Calculations on zinc sulphide in R3̄m, rhombohedral with r2SCAN+D3(BJ) yield a volumetric mass density of 4.050 g/cm3, a ⟨dNN⟩ of 2.296 angstrom and an average bond length from S to its 4 closest atoms of 2.360 angstrom. In the lab, ZnS (phase not stated) shows a density of 4.1 g/cm³ (Ag-activated, small amount).
Calculations on MoSiN₂ in P3m1, trigonal with r2SCAN yield a volumetric mass density of 6.062 g/cm3, a ⟨dNN⟩ of 1.814 angstrom, a lattice parameter a of 2.878 angstrom, a length of lattice vector c of 5.805 angstrom and a mean distance d_avg of the 4 nearest atoms from the Si site of 1.744 angstrom.
Calculations on Co2Al3 in P-3m1 with r2SCAN yield a volumetric mass density of 4.945 g/cm3, a ⟨dNN⟩ of 2.402 angstrom, a lattice parameter a of 3.992 angstrom, a length of lattice vector c of 4.837 angstrom and a mean first-shell distance at the Al site of 2.596 angstrom.
With r2SCAN, we obtain for Sr2YS3 in P-3m1 a volumetric mass density of 4.002 g/cm3, a ⟨dNN⟩ of 2.889 angstrom, a lattice parameter a of 4.103 angstrom, a length of lattice vector c of 10.26 angstrom and a mean distance d_avg of the 6 nearest atoms from the Sr site of 2.974 angstrom.
Calculations on SrTl₂Sb₂ in R3̄m, rhombohedral with r2SCAN yield a volumetric mass density of 6.823 g/cm3, a ⟨dNN⟩ of 3.027 angstrom, a lattice parameter a of 4.684 angstrom, a length of lattice vector c of 28.44 angstrom and a mean distance d_avg of the 4 nearest atoms from the Tl site of 2.954 angstrom.
Calculations on ZrCu₂Si₂ in I4/mmm, tetragonal with r2SCAN yield a volumetric mass density of 6.399 g/cm3, a ⟨dNN⟩ of 2.424 angstrom, a lattice parameter a of 3.745 angstrom, a length of lattice vector c of 10.16 angstrom and a mean distance d_avg of the 4 nearest atoms from the Cu site of 2.337 angstrom.
With r2SCAN, we obtain for ordered AlP₀.₂₅As₀.₅Sb₀.₂₅ in R3m, rhombohedral a volumetric mass density of 3.580 g/cm3, a ⟨dNN⟩ of 2.454 angstrom, a lattice parameter a of 4.064 angstrom, a length of lattice vector c of 39.94 angstrom and a mean distance d_avg of the 4 nearest atoms from the Al site of 2.494 angstrom.
Calculations on Pd₉InSb₂ in P3̄m1, trigonal with r2SCAN yield a volumetric mass density of 11.30 g/cm3, a ⟨dNN⟩ of 2.825 angstrom, a lattice parameter a of 5.675 angstrom, a length of lattice vector c of 6.932 angstrom and a mean distance d_avg of the 12 nearest atoms from the Pd site of 2.835 angstrom.
With r2SCAN, we obtain for ordered BaRu₂GeAs₀.₅P₀.₅ in Amm2, orthorhombic a volumetric mass density of 7.384 g/cm3, a ⟨dNN⟩ of 2.559 angstrom, a lattice parameter a of 5.992 angstrom, a b-axis lattice constant of 5.987 angstrom, a length of lattice vector c of 11.66 angstrom and an average bond length from Ba to its 22 closest atoms of 3.719 angstrom.
With r2SCAN, we obtain for Al₅N₂P₂As in Imm2, orthorhombic a volumetric mass density of 3.099 g/cm3, a ⟨dNN⟩ of 2.162 angstrom, a lattice parameter a of 3.630 angstrom, a b-axis lattice constant of 3.631 angstrom, a length of lattice vector c of 24.37 angstrom and a mean first-shell distance at the Al site of 2.183 angstrom.
With r2SCAN, we obtain for PbSiCSn in P3m1, trigonal a volumetric mass density of 6.792 g/cm3, a ⟨dNN⟩ of 2.227 angstrom, a lattice parameter a of 3.456 angstrom, a length of lattice vector c of 8.651 angstrom and a mean distance d_avg of the 4 nearest atoms from the Pb site of 3.370 angstrom.
Calculations on LuHfTaO₆ in P4₂nm, tetragonal with r2SCAN yield a volumetric mass density of 9.182 g/cm3, a ⟨dNN⟩ of 2.025 angstrom, a lattice parameter a of 4.858 angstrom, a length of lattice vector c of 9.659 angstrom and a mean distance d_avg of the 6 nearest atoms from the Lu site of 2.207 angstrom.
With r2SCAN, we obtain for ordered Co₄Sn₀.₅Ge₀.₅ in C2/m, monoclinic a volumetric mass density of 8.191 g/cm3, a ⟨dNN⟩ of 2.429 angstrom, a lattice parameter a of 7.069 angstrom, a b-axis lattice constant of 6.971 angstrom, a length of lattice vector c of 5.728 angstrom and a cell angle beta (conventional cell) of 107.8 °.
Calculations on Na2MgTiTe4 in P2/m with r2SCAN yield a volumetric mass density of 4.684 g/cm3, a ⟨dNN⟩ of 2.931 angstrom, a lattice parameter a of 7.290 angstrom, a b-axis lattice constant of 4.098 angstrom, a length of lattice vector c of 7.813 angstrom and a cell angle beta (conventional cell) of 107.3 °.
Calculations on Cd₃HgZn₂Se₆ in Cm, monoclinic with HSE06 yield a volumetric mass density of 5.861 g/cm3, a ⟨dNN⟩ of 2.549 angstrom, a lattice parameter a of 18.51 angstrom, a b-axis lattice constant of 4.231 angstrom, a length of lattice vector c of 8.489 angstrom and a cell angle beta (conventional cell) of 103.2 °.
With r2SCAN+rVV10, we obtain for TiZrPtSe6 in P312 a volumetric mass density of 6.303 g/cm3, a ⟨dNN⟩ of 2.562 angstrom, a lattice parameter a of 6.256 angstrom, a length of lattice vector c of 6.280 angstrom and a mean distance d_avg of the 6 nearest atoms from the Zr site of 2.678 angstrom.